Calculated properties

According to DFT-HSE06, a sheet of CdCl2 has an electron affinity of 3.56 eV.